First-principles data

A surface Hf atom (bonded to 6 O, and to N of the adsorbate; 1.8 Å below the adsorbate-free surface's top heavy atom) beside intact adsorbed HNEtMe on hydroxylated monoclinic HfO₂(1̄11) surface (2.3 terminal OH/nm², 2.3 bridging OH/nm²) (coverage 0.76 per nm²) was studied in PBEsol ΔSCF on r²SCAN+rVV10 geometries (remark: its lab check passed, but had no case like this; less sure for a transition metal in a compound), where its Hf 4f7/2 binding energy shift relative to the substrate peak equals 0.13 eV.